DFT results

NdSe8W6 in R-3, rhombohedral
functional: r2SCAN+rVV10
intraband plasma frequency maximised over crystal directions: 1.97 eV
range of the plasma energy ħω_p over all directions (highest minus lowest): 1.03 eV